{"formula": "hydrogenated amorphous silicon carbide (a-SiC:H, 42 at.% H, Si₄₀C₄₄H₆₀ cell)", "case": "reaction Si-C + NH3 → Si-NH2 + H-C of one molecule with one Si-C bond, at one 1.91 Å bond picked for a low transition state and for a low product, with the attacked Si bonded to 1 H and 3 C, and the leaving C to 1 H and 3 Si at angles of 101°, 103° and 131° to the bond", "xc": "rev-vdW-DF2 on r²SCAN+rVV10 geometries", "remark": "not checked against measurements; the glass is a bond-switching model", "reactant complex energy with respect to the isolated molecule and the empty glass [eV]": 0.15}
{"formula": "amorphous fluorinated silicon oxide (SiOF) with 7 at.% fluorine (simulation cell Si₃₆F₈O₆₈)", "case": "reaction Si-O + NH3 → Si-NH2 + H-O of one molecule with one Si-O bond, at one 1.62 Å bond picked as typical, with the attacked Si bonded to 4 O, and the leaving O to 2 Si at an angle of 150° to the bond", "xc": "rev-vdW-DF2 on r²SCAN+rVV10 geometries", "remark": "not checked against measurements; the glass is a bond-switching model", "reactant complex energy with respect to the isolated molecule and the empty glass [eV]": -0.32}
{"formula": "methylated silica glass (SiCOH) with three Si atoms per methyl group (simulation cell Si₃₀C₁₀O₅₅H₃₀)", "case": "reaction Si-O + NH3 → Si-NH2 + H-O of one molecule with one Si-O bond, at one 1.6 Å bond picked as typical, with the attacked Si bonded to 4 O, and the leaving O to 2 Si at an angle of 153° to the bond", "xc": "rev-vdW-DF2 on r²SCAN+rVV10 geometries", "remark": "not checked against measurements; the glass is a bond-switching model", "reactant complex energy with respect to the isolated molecule and the empty glass [eV]": 1.24}
{"formula": "a-SiOC (9 at.% C, H-free, Si₄₂C₁₀O₆₄ supercell)", "case": "reaction Si-C + NH3 → Si-NH2 + H-C of one molecule with one Si-C bond, at one 2.05 Å bond picked for a low transition state, with the attacked Si bonded to 2 O and 2 C, and the leaving C to 4 Si at angles of 100°, 101° and 113° to the bond", "xc": "PBE0-D3(BJ) on r²SCAN+rVV10 geometries", "remark": "not checked against measurements; the glass is a bond-switching model", "reactant complex energy with respect to the isolated molecule and the empty glass [eV]": -0.68}
{"formula": "phosphosilicate glass (PSG) with P:Si = 1:8 (Si₃₂P₄O₇₄ model)", "case": "reaction Si-O + HF → Si-F + H-O of one molecule with one Si-O bond, at one 1.61 Å bond picked as typical, with the attacked Si bonded to 4 O, and the leaving O to 2 Si at an angle of 162° to the bond", "xc": "r²SCAN+rVV10", "remark": "not checked against measurements; the glass is a bond-switching model", "reactant complex energy with respect to the isolated molecule and the empty glass [eV]": -0.76}
{"formula": "low-k organosilicate glass (SiCOH) with a 1:1 CH3:Si ratio (Si₂₂C₂₂O₃₃H₆₆ supercell)", "case": "reaction Si-CH3 + HCl → Si-Cl + CH4 of one molecule with one Si-CH3 bond, at one 1.84 Å bond picked as typical, with the attacked Si bonded to 3 O and 1 C, and the leaving C to 3 H and 1 Si at angles of 109°, 112° and 112° to the bond", "xc": "r²SCAN+rVV10", "remark": "not checked against measurements; the glass is a bond-switching model", "reactant complex energy with respect to the isolated molecule and the empty glass [eV]": -0.49}
{"formula": "Si₃₂C₁₆O₄₈H₃₂ supercell representing OSG (SiCOH) with one CH₂ bridge per three oxygen bridges", "case": "reaction Si-O + NH3 → Si-NH2 + H-O of one molecule with one Si-O bond, at one 1.62 Å bond picked as typical, with the attacked Si bonded to 4 O, and the leaving O to 2 Si at an angle of 136° to the bond", "xc": "r²SCAN on r²SCAN+rVV10 geometries", "remark": "not checked against measurements; the glass is a bond-switching model", "reactant complex energy with respect to the isolated molecule and the empty glass [eV]": 0.06}
{"formula": "amorphous Zr2Al2O7", "case": "reaction Zr-O + H2O → Zr-OH + H-O of one molecule with one Zr-O bond, at one 2.18 Å bond picked for a low transition state, with the attacked Zr bonded to 6 O, and the leaving O to 3 Zr at angles of 104° and 133° to the bond", "xc": "r²SCAN on r²SCAN+rVV10 geometries", "remark": "not checked against measurements; a learned potential made the glass; other bonds change too; the search is unsure in glasses with a metal", "reactant complex energy with respect to the isolated molecule and the empty glass [eV]": 0.20}
{"formula": "hydrogenated amorphous silicon carbon nitride (SiCN:H) with 39 at.% H (model composition Si₃₆N₂₂C₂₈H₅₄)", "case": "reaction Si-CH3 + H2S → Si-SH + CH4 of one molecule with one Si-CH3 bond, at one 1.87 Å bond picked for a low product, with the attacked Si bonded to 2 N and 2 C, and the leaving C to 3 H and 1 Si at angles of 109°, 110° and 114° to the bond", "xc": "rev-vdW-DF2 on r²SCAN+rVV10 geometries", "remark": "not checked against measurements; the glass is a bond-switching model", "reactant complex energy with respect to the isolated molecule and the empty glass [eV]": -0.18}
{"formula": "SiN:H (amorphous, H content 20 at.%, model Si₄₄N₆₂H₂₆)", "case": "reaction Si-N + H2 → Si-H + H-N of one molecule with one Si-N bond, at one 1.78 Å bond picked for a low product, with the attacked Si bonded to 4 N, and the leaving N to 3 Si at angles of 124° and 124° to the bond", "xc": "r²SCAN+rVV10", "remark": "not checked against measurements; the glass is a bond-switching model", "reactant complex energy with respect to the isolated molecule and the empty glass [eV]": 0.05}
{"formula": "amorphous SiOCN (hydrogen content 11 at.%, cell composition Si₄₀O₄₀N₁₈C₁₀H₁₄)", "case": "reaction Si-O + H2O → Si-OH + H-O of one molecule with one Si-O bond, at one 1.63 Å bond picked as typical, with the attacked Si bonded to 2 O, 1 N and 1 C, and the leaving O to 2 Si at an angle of 126° to the bond", "xc": "r²SCAN on r²SCAN+rVV10 geometries", "remark": "not checked against measurements; the glass is a bond-switching model", "reactant complex energy with respect to the isolated molecule and the empty glass [eV]": -0.59}
{"formula": "amorphous Si₄₀O₇₀ (SiOₓ, x = 1.75)", "case": "reaction Si-O + H2O → Si-OH + H-O of one molecule with one Si-O bond, at one 1.62 Å bond picked as typical, with the attacked Si bonded to 4 O, and the leaving O to 2 Si at an angle of 127° to the bond", "xc": "r²SCAN+rVV10", "remark": "not checked against measurements; the glass is a bond-switching model", "reactant complex energy with respect to the isolated molecule and the empty glass [eV]": -0.44}